Simulation summary

[harmonic transition-state theory on r²SCAN+rVV10//rev-vdW-DF2] surface step SiH₄* → SiH₃* + H* on the Ni termination of δ-Ni₂Si(100) (cell axes b < a < c) covered beforehand with 2.9 CH₂CHCH₂ per nm², slab cell with a surface area of 1.05 nm² (remark: the same calculation in rev-vdW-DF2 missed its lab check on clean surfaces' barriers; the layer rearranges into a higher form than its reference, and a lower one may exist; no saddle was found on the path): lg(k_rev/s⁻¹) at 300 °C, site-normalised, unit coverages = 11.4, common logarithm of the reaction probability per surface collision from the gas phase at 300 °C, layer blocking not included = 0.0
[harmonic transition-state theory on RPBE//rev-vdW-DF2] the reaction Ru(PhEt)* → Ru(cyclo[C(CHCH3)CHCHCHCHCH])* + H* on Ru(10-11), PhEt: ethylbenzene (remark: an adsorbate's ring lies on the surface, and has nearly left its metal): lg(k_rev/s⁻¹) at 300 °C, site-normalised, unit coverages = 5.7
[harmonic transition-state theory on rev-vdW-DF2] Rh(111) surface reaction step RhCl(CO)₂(s) + BH₂(s) → Rh(CO)₂(s) + BH₂Cl(s), with (s) denoting an adsorbed surface species (remark: this method missed its lab check on barriers; a ligand is bound by another atom than usual): lg(k_rev/s⁻¹) at 300 °C, site-normalised, unit coverages = 8.5
[harmonic transition-state theory on rev-vdW-DF2] the reaction H2* → 2 H* on Al-terminated RuAl(100) precovered with 3.7 N(CH3)2 per nm², 1.07 nm² cell (remark: this method missed its lab check on clean surfaces' barriers; the layer has a lower arrangement that the search missed; counts from the reactant's rearranged layer): lg(k_rev/s⁻¹) at 300 °C, site-normalised, unit coverages = 1.3, common logarithm of the reaction probability per surface collision from the gas phase at 300 °C, layer blocking not included = -9.4
[harmonic transition-state theory on rev-vdW-DF2] the reaction HfCp(NH)Cl3* → Hf(HCl)CpNCl2* on Hf/N-terminated HfN(100) (remark: this method missed its lab check on barriers; an adsorbate's ring lies on the surface, and has nearly left its metal; probably too high; no saddle, and the path may rise further): log10(k_−1/s⁻¹), reverse step, T = 300 °C = 9.7
[harmonic transition-state theory on r²SCAN+rVV10//rev-vdW-DF2] the reaction AlH(CH3)2* → AlH(CH3)* + CH3* on Al-terminated Al3Ta(110) precovered with 8.6 CH3O per nm², 1.4 nm² cell (remark: the same calculation in rev-vdW-DF2 missed its lab check on clean surfaces' barriers; the surface itself rearranges; the layer rearranges into a lower form than its reference; an adsorbed state may be short-lived; the layer rearranges into a higher form than its reference, and a lower one may exist; the layer has a lower arrangement that the search missed; only an estimate, as no saddle converged): lg(k_rev/s⁻¹) at 300 °C, site-normalised, unit coverages = 3.5
[harmonic transition-state theory on RPBE//rev-vdW-DF2] surface reaction Mo(C₆H₆)₂_ads → Mo(C₆H₆)_ads + C₆H₆_ads on Mo(110) with an O precoverage of 11.4 × 10¹⁴ atoms/cm², slab cell with a surface area of 1.75 nm² (remark: the layer rearranges into a higher form than its reference, and a lower one may exist; the layer has a lower arrangement that the search missed; the path may rise further; only an estimate, as no saddle converged): lg(k_rev/s⁻¹) at 300 °C, site-normalised, unit coverages = 13.1
[harmonic transition-state theory on optB88-vdW//rev-vdW-DF2] splitting of SiH₂Cl₂* into SiH₂Cl* and Cl* on Si-terminated RhSi(011) in the MnP structure type, indexed with b < a < c, precovered by 12.6 Si per square nanometre, slab cell with a surface area of 1.58 nm² (remark: the same calculation in rev-vdW-DF2 missed its lab check on clean surfaces' barriers; the surface itself rearranges; the search may have missed a lower arrangement of the layer): lg(k_rev/s⁻¹) at 300 °C, site-normalised, unit coverages = 0.1
[harmonic transition-state theory on r²SCAN+rVV10//rev-vdW-DF2] reaction AlCpI2* → AlI2* + (Cp)* on Al-terminated NiAl(100) (remark: the same calculation in rev-vdW-DF2 missed its lab check on barriers; an adsorbate has partly split): lg(k_rev/s⁻¹) at 300 °C, site-normalised, unit coverages = 6.7
[harmonic transition-state theory on rev-vdW-DF2] the reaction SiBr3N(CH3)2* → SiBr2N(CH3)2* + Br* on Mo/Si-terminated tetragonal MoSi2(110) (remark: this method missed its lab check on barriers; further bonds break past the saddle): lg(k_rev/s⁻¹) at 300 °C, site-normalised, unit coverages = 5.5, reactive sticking coefficient at 300 °C (log10) = 0.0
[harmonic transition-state theory on rev-vdW-DF2] the reaction NH3* + F* → NH2* + HF* on Ir(211) precovered with 12.8 F per nm², 1.09 nm² cell (remark: this method missed its lab check on clean surfaces' barriers; the layer rearranges into a higher form than its reference, and a lower one may exist; an adsorbed state may be short-lived): lg(k_rev/s⁻¹) at 300 °C, site-normalised, unit coverages = 7.6
[harmonic transition-state theory on RPBE//rev-vdW-DF2] decomposition of adsorbed CHC into adsorbed CH and adsorbed C on Al/Cu-terminated θ-CuAl₂(101) (remark: the surface itself rearranges; the saddle has no imaginary mode on a rigid slab): lg(k_rev/s⁻¹) at 300 °C, site-normalised, unit coverages = 6.8
[harmonic transition-state theory on RPBE//rev-vdW-DF2] the reaction H2O* + O* → 2 OH* on Si-terminated NbSi2(10-12) precovered with 13.7 O per nm², 1.53 nm² cell (remark: the surface itself rearranges; the layer has a lower arrangement that the search missed; the layer rearranges into a higher form than its reference, and a lower one may exist; may include a further rebuilding of the surface; the barrier may be too low, as DFT didn't follow the whole path): lg(k_rev/s⁻¹) at 300 °C, site-normalised, unit coverages = -11.6
[harmonic transition-state theory on RPBE//rev-vdW-DF2] the reaction SiF3N(CH3)2* → SiF2N(CH3)2* + F* on Co/Si-terminated CoSi2(110) (remark: the saddle is mainly another motion than the bond's breaking): lg(k_rev/s⁻¹) at 300 °C, site-normalised, unit coverages = 2.7, reactive sticking coefficient at 300 °C (log10) = -16.7
[harmonic transition-state theory on optB88-vdW//rev-vdW-DF2] TaCl(ads) → Ta(ads) + Cl(ads) on TaSi₂(101̄2) (Si termination) with 5.2 Cl nm⁻² preadsorbed, slab cell with a surface area of 1.53 nm² (remark: the same calculation in rev-vdW-DF2 missed its lab check on clean surfaces' barriers; the surface itself rearranges; the barrier may be too high, as the path starts above the reactants' lowest state; the saddle has no imaginary mode on a rigid slab; the layer rearranges into a higher form than its reference, and a lower one may exist; the barrier may be too low, as DFT didn't follow the whole path): lg(k_rev/s⁻¹) at 300 °C, site-normalised, unit coverages = -5.6
[harmonic transition-state theory on rev-vdW-DF2] the reaction Ir(Me-amd)(CO)* → Ir(Me-amd)* + CO* on Si-terminated IrSi(011) (axes b < a < c) precovered with 15.3 Si per nm², 1.57 nm² cell, Me-amd: N,N'-dimethylacetamidinate (remark: this method missed its lab check on clean surfaces' barriers; the surface itself rearranges; the layer rearranges into a higher form than its reference, and a lower one may exist; the layer is metastable): lg(k_rev/s⁻¹) at 300 °C, site-normalised, unit coverages = 6.6
[harmonic transition-state theory on rev-vdW-DF2] dissociation step *CCC → *C2 + *C on the (110) facet of CoAl terminated by both Al and Co (remark: this method missed its lab check on barriers; the program warned about an electronic state): lg(k_rev/s⁻¹) at 300 °C, site-normalised, unit coverages = 1.9
[harmonic transition-state theory on r²SCAN+rVV10//rev-vdW-DF2] SiH₂I₂(ad) → SiHI₂(ad) + H(ad) on Ni/Si-terminated NiSi(111) precovered with PF₃ at 2.6 × 10¹⁴ cm⁻², slab cell with a surface area of 1.16 nm² (remark: the same calculation in rev-vdW-DF2 missed its lab check on clean surfaces' barriers; an adsorbed state may be short-lived; the barrier may be too high, as the path starts above the reactants' lowest state; the layer rearranges into a higher form than its reference, and a lower one may exist): lg(k_rev/s⁻¹) at 300 °C, site-normalised, unit coverages = -7.7
[harmonic transition-state theory on r²SCAN+rVV10//rev-vdW-DF2] reaction SiCl₄* → SiCl₃* + Cl* on Ru/Si-terminated CsCl-type RuSi(110) precovered with 14.4 Si per nm², slab cell with a surface area of 0.97 nm² (remark: the same calculation in rev-vdW-DF2 missed its lab check on clean surfaces' barriers; the surface itself rearranges; DFT didn't follow the whole path): lg(k_rev/s⁻¹) at 300 °C, site-normalised, unit coverages = -2.3
[harmonic transition-state theory on RPBE//rev-vdW-DF2] SiCl₄(a) → SiCl₃(a) + Cl(a) on Si-terminated Mo₃Si(110) predosed to a coverage of 8.9 C atoms/nm², slab cell with a surface area of 1.35 nm² (remark: the surface itself rearranges; an adsorbed state may be short-lived; may include a further rebuilding of the surface; a lower path may have been missed): lg(k_rev/s⁻¹) at 300 °C, site-normalised, unit coverages = -4.9
[harmonic transition-state theory on RPBE//rev-vdW-DF2] reaction NH* → H* + N* on Sc/Si-terminated ScSi(010) (axes c < a < b): lg(k_rev/s⁻¹) at 300 °C, site-normalised, unit coverages = 1.7
[harmonic transition-state theory on RPBE//rev-vdW-DF2] reaction Co(EtCp)2* + O* → Co(cyclo[C(CHCH3)CHCHCHCH])(EtCp)* + OH* on Co(0001) (remark: an adsorbate's ring lies on the surface, and has nearly left its metal; no saddle, and the path may rise further): lg(k_rev/s⁻¹) at 300 °C, site-normalised, unit coverages = 11.9
[harmonic transition-state theory on r²SCAN+rVV10//rev-vdW-DF2] SiH₃Cl(ad) → SiH₂Cl(ad) + H(ad) on Co/Si-terminated CoSi(100) precovered with CH₂CHCH₂ at 3.4 × 10¹⁴ cm⁻², slab cell with a surface area of 1.17 nm² (remark: the same calculation in rev-vdW-DF2 missed its lab check on clean surfaces' barriers; the layer rearranges into a higher form than its reference, and a lower one may exist; the slab's lower magnetic state isn't used): lg(k_rev/s⁻¹) at 300 °C, site-normalised, unit coverages = 5.4, common logarithm of the reaction probability per surface collision from the gas phase at 300 °C, layer blocking not included = 0.0
[harmonic transition-state theory on rev-vdW-DF2] reaction IrCl* → Ir* + Cl* on Al/Ir-terminated IrAl(110) precovered with 6.8 Al(CH3) per nm², slab cell with a surface area of 1.02 nm² (remark: this method missed its lab check on clean surfaces' barriers; the layer rearranges into a higher form than its reference, and a lower one may exist; an adsorbed state may be short-lived; only an estimate, as no saddle converged): lg(k_rev/s⁻¹) at 300 °C, site-normalised, unit coverages = 11.4